1. cleavage of iodine from surface-bound SiCl$_2$I, with SiCl$_2$ and I both staying adsorbed, on C54-TiSi$_2$(111) terminated by silicon: r2SCAN+rVV10//rev-vdW-DF2 (remark: not checked against measurements) reaction energy E$_{rxn}$, non-interacting separate adsorbates -0.17 eV
2. otherwise H-covered Si(001)-2×1, strained by +1.5% in its plane, reaction Cl* + H* → HCl(g) (recombinative desorption) at neighbouring atoms of two dimers in one row (Si-Cl and Si-H), 2.44 nm² cell: RPBE//r2SCAN+rVV10 (remark: not checked against measurements) reaction energy including product desorption 2.73 eV, surface reaction energy excluding product desorption 2.83 eV, E$_{des}$ (product) -0.10 eV
3. CH$_3$CH* → CH$_3$* + CH* on Si-terminated RhSi(011) (MnP type, lattice parameters b < a < c): rev-vdW-DF2 (remark: not checked against measurements) reaction energy E$_{rxn}$, non-interacting separate adsorbates 0.36 eV
4. the reaction CH3N(CH3)CHO* → CH3N(CH3)CO* + H* on Cu(111): rev-vdW-DF2 (remark: not checked against measurements) reaction energy E$_{rxn}$, non-interacting separate adsorbates 0.40 eV
5. reaction MoCl* + H* → Mo* + HCl* on Mo(110): RPBE//rev-vdW-DF2 (remark: this method puts whole depositions too far uphill) reaction energy E$_{rxn}$, non-interacting separate adsorbates 2.08 eV
6. reaction Ru(cymene)(tmm)* → Ru(cyclo[C(CH(CH3)2)CHCHC(CH2)CHCH])(tmm)* + H* on Ru(0001), cymene: p-cymene, tmm: trimethylenemethane: optB88-vdW//rev-vdW-DF2 (remark: this method puts whole depositions too far uphill) reaction energy E$_{rxn}$, non-interacting separate adsorbates -2.93 eV
7. dissociation of adsorbed CH$_2$C(O)CHC(CH$_2$)O into adsorbed CH$_2$C(O)CHC(CH)O and H on Co(0001): RPBE//rev-vdW-DF2 (remark: not checked against measurements) reaction energy E$_{rxn}$, non-interacting separate adsorbates 0.32 eV
8. CHNC(CH3)NC* → CNC(CH3)NC* + H* on Rh(111): rev-vdW-DF2 (remark: not checked against measurements) reaction energy E$_{rxn}$, non-interacting separate adsorbates -0.32 eV
9. the reaction CH2CCH* → CH2CC* + H* on Al/Ir-terminated IrAl(110): r2SCAN+rVV10//rev-vdW-DF2 (remark: not checked against measurements) reaction energy E$_{rxn}$, non-interacting separate adsorbates 0.52 eV
10. the reaction CHCH2CH2C* → CCH2CH2C* + H* on Ir(211): rev-vdW-DF2 (remark: not checked against measurements) reaction energy E$_{rxn}$, non-interacting separate adsorbates -0.50 eV
11. elementary step SiH$_3$I* → SiH$_2$I* + H* on the Si-terminated (011) surface of IrSi (axes b < a < c): rev-vdW-DF2 (remark: not checked against measurements) reaction energy E$_{rxn}$, non-interacting separate adsorbates -1.71 eV
12. OH-terminated amorphous Al$_2$O$_3$ (7.2 OH nm⁻²), reaction O-H* + Ru(cymene)(chd) → O-Ru(chd)(cymene·H)* (Ru(cymene)(chd) = (1,3-cyclohexadiene)(p-cymene)ruthenium), A = 1.11 nm² per cell: rev-vdW-DF2//r2SCAN+rVV10 (remark: not checked against measurements; one patch of a glass that a learned potential made; the slab has a lower form) reaction energy with the products still adsorbed, referenced to the separated reactants 0.06 eV
13. formation of SiI$_2$N(C(CH$_3$)(NCH(CH$_3$)$_2$))(CH(CH$_3$)$_2$) and atomic iodine from SiI$_3$N(C(CH$_3$)(NCH(CH$_3$)$_2$))(CH(CH$_3$)$_2$) on Ni-terminated δ-Ni$_2$Si(100) (all species adsorbed, axes b < a < c): rev-vdW-DF2 (remark: not checked against measurements; a lower, chelated state may have been missed) reaction energy E$_{rxn}$, non-interacting separate adsorbates -2.04 eV
14. chain-breaking step C6* → CCCC* + C2* on the Ni/Si-terminated NiSi(111) slab, chain-C6: a chain of bare carbon atoms: RPBE//rev-vdW-DF2 (remark: not checked against measurements; the surface itself rearranges) reaction energy E$_{rxn}$, non-interacting separate adsorbates -0.41 eV
15. decomposition of an adsorbed C6 chain to adsorbed CCCC and adsorbed C2 on silicon-terminated Mo$_3$Si(110), chain-C6: a chain of bare carbon atoms: r2SCAN+rVV10//rev-vdW-DF2 (remark: not checked against measurements) reaction energy E$_{rxn}$, non-interacting separate adsorbates 0.02 eV
16. elementary step Al(CH$_3$)$_3$Cl* + * → Al(CH$_3$)$_2$Cl* + CH$_3$* on Al-terminated RuAl(100): optB88-vdW//rev-vdW-DF2 (remark: this method puts whole depositions too far uphill; an adsorbate has partly split) reaction energy E$_{rxn}$, non-interacting separate adsorbates -0.25 eV